DFT results

Within AFQMC, cubic CaGeO₃ perovskite is found to have a cohesive energy of the solid of 5.291 eV per atom.
Within AFQMC, AgGaS2 (space group P-4m2) is found to have a cohesive energy of the solid of 3.580 eV per atom.